Calculated properties

Pd₅AuCd₂ (space group I4/mmm) by DFT-LDA (remark: doubtful: it includes the strain energy of another functional's geometry) -> E_f -0.23 eV atom⁻¹
AuAs₃O₆ (space group P2/m) by SevenNet-l3i5+D3(BJ) (machine-learned potential) (remark: doubtful: it relaxed to a cell whose proportions differ from the given one's by over 8%) -> E_f -0.69 eV atom⁻¹
AuCd₅Ga₄ (space group R3̄m) by DFT (PBEsol) -> lowest optical phonon frequency at Γ (imaginary shown as negative) 12.08 cm⁻¹
Sn2SeO5 (space group P-421c) by SevenNet-0 (machine-learned potential) -> average volume per atom 19.1 Å³ per atom